orthorhombic TlNb3VCl11 [Pnma] by HSE -> computed band gap 1.25 eV
tetragonal ScTiRh6 [P4/mmm] by r²SCAN -> computed band gap 0.00 eV
monoclinic ZnPdF5 [C2/c] by GW (G₀W₀@r2SCAN) -> computed band gap 2.35 eV
orthorhombic NaLiPdO2 [Imm2] by HSE -> computed band gap 3.15 eV